{"compound": "alpha-B", "space_group": "R-3m", "system": "interstitial H", "method": "r²SCAN with HSE06 band edges", "(−1/+1) transition level above the valence band [eV]": 1.31, "(−1/+1) transition level below the conduction band [eV]": 0.79}
{"compound": "orthorhombic Ba4SeS3", "space_group": "Cmmm", "system": "N_S defect, 2d position, fractional coordinates 0, 0, 0.5", "method": "HSE06 hybrid DFT", "(−1/0) acceptor level above the valence band [eV]": 2.00, "(−1/0) acceptor level below the conduction band [eV]": 0.99}
{"compound": "hexagonal NaCs2C6N9(11-20) slab", "space_group": "P63/m", "system": "N-terminated, with N, 4 C (out of C4N4), 4 N (out of C4N4) and N beneath", "method": "r2SCAN meta-GGA", "surface energy per unit area [J m-2]": 0.16}
{"compound": "triclinic lutetium gallium sulfide Lu5GaS9", "space_group": "P-1", "system": "Zr_Lu defect, Wyckoff site 2i, x = 0.36, y = 0.16, z = 0.77", "method": "r²SCAN with HSE06 band edges", "remark": "further charges may be stable", "ZPL energy for hole capture by the 0 charge state [eV]": 2.10, "Franck–Condon shift for hole capture at charge 0 [eV]": 0.41, "average vibrational quantum for hole capture by a center of charge 0 [meV]": 30, "lower bound on the electron–phonon coupling strength (Huang–Rhys S) for hole capture at defect charge 0": 13.4, "classical hole capture barrier from the configuration coordinate diagram (initial charge 0) [eV]": 1.76, "PL peak position for radiative hole capture by the 0 charge state [eV]": 1.69}
{"compound": "triclinic Sr2P4O12·6H2O(100) slab", "space_group": "P-1", "system": "terminated by OH2 (out of PO3H2), with Sr, O, 2 O, PO2 (out of PO3H2) and H beneath, from the bulk band edges", "method": "HSE06 hybrid DFT", "ionization energy [eV]": 8.11}
{"compound": "rock-salt MgS", "system": "P_S defect", "method": "r²SCAN with HSE06 band edges", "N_unpaired (q = +3)": 0.00, "N_unpaired (q = +1)": 0.00, "N_unpaired (q = 0)": 1, "N_unpaired (q = -1)": 0.00}
{"compound": "trigonal Sc2Pt4GaAl intermetallic", "space_group": "P-3m1", "system": "(10-10) facet, GaAl-terminated, with ScPt2 beneath", "method": "r2SCAN meta-GGA", "workfunction [eV]": 4.07}
{"compound": "cubic manganese zinc carbide Mn3ZnC", "space_group": "Pm-3m", "system": "Va_Mn^{0} defect, μ_Mn at the Mn-rich limit", "method": "r2SCAN meta-GGA", "energy of formation [eV]": 1.97}